SevenNet-0+D3(BJ) (machine-learned potential) predicts that a neutral vacant Te site (site 6 of 6) in rhombohedral Mg₂Zn₅STe₆ in R3m (42-atom cell, from the pure elements) has an E_form of 2.91 eV. HSE06 predicts that a neutral vacant Au site (next to 3 Au and 11 Nb) in orthorhombic Nb₁₃Au₃ in Amm2 (32-atom cell, Nb-rich) (remark: doubtful: it includes the strain energy of another functional's geometry) has an E_form of 2.49 eV. PBEsol predicts that a neutral vacant C site (site 3 of 4) in monoclinic ordered Ta₀.₅Nb₀.₅C in P2/m (24-atom cell, from the pure elements) has an E_form of 0.43 eV. BEEF-vdW gives a neutral vacant Ga site (next to 2 As and 2 Sb) in monoclinic Ga₆PAs₂Sb₃ in Cm (36-atom cell, from the pure elements) (remark: doubtful: it includes the strain energy of another functional's geometry) an E_form of 1.67 eV. PET-OMAD-S (machine-learned potential) predicts that a neutral Se interstitial in hexagonal Zr₅Sb₃Se in P6₃/mcm (36-atom cell, from the pure elements) has an E_form of 3.31 eV. r2SCAN gives a neutral Ga interstitial in triclinic TiGa in P1̄ (32-atom cell, Ti-rich) an E_form of 2.58 eV. r²SCAN+D3(BJ) predicts that a neutral S vacancy (next to 1 Nb and 2 Sn) in SnHfNb2S8 in P2/m (24-atom cell, from the pure elements) has an E_form of 1.47 eV. r2SCAN gives a neutral Ga interstitial in tetragonal CaTi₂Ga₄ in I4/mmm (28-atom cell, from the pure elements) an E_form of 2.55 eV. r²SCAN+rVV10 gives a neutral vacant O site (site 2 of 3) in monoclinic Cr₃Mn₃O₈ in C2/m (28-atom cell, from the pure elements) (remark: not the ground state; doubtful: it includes the strain energy of another functional's geometry) an E_form of 5.36 eV. HSE06 gives a neutral B interstitial in Zr3Ti3Ge2P in P-62m (27-atom cell, from the pure elements) (remark: doubtful: it includes the strain energy of another functional's geometry) an E_form of 1.09 eV. HSE06 predicts that a neutral Mg vacancy in Mg3Y in Pm-3m (32-atom cell, Y-rich) (remark: doubtful: it includes the strain energy of another functional's geometry) has an E_form of 1.17 eV. PET-OMAD-S (machine-learned potential) predicts that a neutral Ga interstitial in monoclinic La₂ZnGa₂ in C2/m (30-atom cell, from the pure elements) has an E_form of 0.17 eV.